| crystal | space group | case | functional | remark | result | lab value |
|---|---|---|---|---|---|---|
| La2H5 | I41/amd | neutral H vacancy (14-fold site), 28-atom cell | DFT-LDA | doubtful: the average over energy may be far from the value at the Fermi level itself, and can even change the other way | near-Fermi-level density of states (DOS, window half-width ≈ 0.4 eV) 0.191 states/eV per atom | - |
| chalcopyrite AGS (110) surface | I-42d | 4.0 Å thick layer | HSE06@PBE | - | calculated electronic band gap 3.64 eV | bulk AgGaS2 (chalcopyrite, I-42d): band gap = 2.73 eV (300 K) |
| Bi2Sb2Se3STe2 | Pm | sheet, 2 layers | PBE+D3(BJ) | doubtful | IP 5.26 eV | - |
| Mo4S3Se2Te3 | Cm | point defect Va(Mo) (q = 0) (next to 2 S, 2 Se and 2 Te), relative to the pure elements, supercell of 24 atoms | DFT-LDA | - | defect formation energy 4.60 eV | - |